r2SCAN predicts that a Ga atom (neighbours O at 1.78, 1.88, 1.89 and 1.92 Å; nearest metal Ga at 2.97 Å; 2.87 Å from the defect) at interstitial H (charge +1; as a hydroxyl; nearest metals Ga at 2.3 Å, Ga at 2.6 Å, In at 2.7 Å, Ga at 2.9 Å and Ga at 3.1 Å) in low-density amorphous structure of InGaZnO4 at 4.75 grams per cubic centimetre (remark: not checked against measurements; a learned potential made the glass; includes a lasting rearrangement of the glass; without the cell's charged background, about 0.2 eV higher per unit of positive charge; with the core hole its sign may differ) has an initial-state ΔBE(Ga 1s) vs. the Ga mean in the defect-free film of 0.20 eV and an initial-state gallium 1s core-electron binding energy minus that of the same atom without the defect of 0.52 eV.